Calculated properties

- ZnTaO3 (P-1): DFT (r2SCAN) enthalpy of formation -2.39 eV/atom
- YIn11N12 (#156): Boltzmann equation in r2SCAN+rVV10 (remark: without scattering by electrons; metallic, and in good metals electrons carry most of the heat; the lattice part leaves out scattering by electrons, so may be too high) max-to-min anisotropy ratio of the phonon thermal conductivity at 300 K from r²SCAN BTE calculations 1.93, lattice thermal conductivity along the least conductive direction at 300 K (BTE, r2SCAN) 30.95 W m-1 K-1, isotropic average of the lattice thermal conductivity tensor at 300 K (Boltzmann transport, r2SCAN meta-GGA) 50.14 W m-1 K-1, average lattice thermal conductivity at 300 K for a grain size of 20 nm (r2SCAN+rVV10) 9.14 W m-1 K-1